scandium tungsten carbide Sc$_{2}$WC$_{3}$ (Pbam, No. 55) | r2SCAN | volume-normalized absorption cross section of a small nanosphere in water (400–700 nm): 16 μm²/μm³ | volume-normalized absorption cross section of a small nanosphere in water (700–1350 nm): 6.7 μm²/μm³